At the r²SCAN+SOC level, orthorhombic FeN₂ in Pnnm shows a N(E) within ~0.2 eV of EF of 0.552 states/eV per atom.
According to TPSS, orthorhombic SnZr₆GeSi₂ in Amm2 (remark: doubtful: it includes the strain energy of another functional's geometry) has an E_f of -0.83 eV/atom.
At the LDA level, a Zn substitutional on Si in CdSiP₂ chalcopyrite (sublattice concentration 1/8) shows an energy of substitution of 1.76 eV.
According to r²SCAN+D3(BJ)+SOC, SrIn2N2 in P63/mmc has a volume of 17.3 Å3/atom.
At the HSE12s level, neutral H in an interstitial position in tetragonal Ti₅Ba₂O₉ in P4/mmm (32 atoms per supercell) shows a N(E) within ~0.4 eV of EF of 0.214 states/eV per atom.
At the r2SCAN level, Ge substituting for Ga (site 1 of 4) in In3Ga5P8 in Fmm2 (1 in 10) shows an energy of substitution of 1.86 eV.
According to r2SCAN, the monoclinic Mo₈W₂Ta (001) surface in C2/m (slab thickness = 11.9 Å) has an electron work function of 3.97 eV.
At the r2SCAN level, the (100) surface of BaIr2In5 in Immm (4.3 Å film) shows a surface energy per unit area of 0.84 J m⁻².
According to HSE06, the α-Np (001) surface (slab thickness = 3.5 Å) has a computed energy band gap of 0.00 eV. Experiment gives bulk Np (Pnma) a band gap of 0 eV (a metal, no gap).
At the rVV10 level, neutral Al on the La site in tetragonal Al₃Zn₄CuLa₂ in P-4m2 (30-atom supercell, referenced to the pure elements) (remark: doubtful: it includes the strain energy of another functional's geometry) shows a formation energy E_f of 3.08 eV.
According to PET-OMat-S (machine-learned potential), a Pb substitutional on Ge (site 2 of 3) in orthorhombic NiPt₃Ca₂Ge₄ in C222 (sublattice concentration 1/12) has an energy of substitution of 1.15 eV.
According to r2SCAN, Sr2Sb2O2S3 in C2/m has a cell length a of 13.00 angstrom, a b lattice parameter of 3.905 angstrom and a lattice parameter c of 9.478 angstrom.
At the LDA level, the tetragonal Au₂NpSi₂ (100) surface in I4/mmm (slab thickness = 8.3 Å) shows an electron work function of 4.47 eV.
At the r2SCAN level, tetragonal Al₂Te₅ in I4/m shows a volume of 33.2 Å3/atom.
According to PBEsol, a Sn substitutional on Al (site 1 of 5) in trigonal Al₁₀MoW in P312 (sublattice concentration 1/30) has a N(E) within ~0.4 eV of EF of 0.209 states/eV per atom.
At the MACE-MPA-0 (machine-learned potential) level, the trigonal ThNa₂As₂ (10-11) surface in P-3m1 (slab thickness = 17.2 Å) shows a surface energy per unit area of 1.06 J m⁻².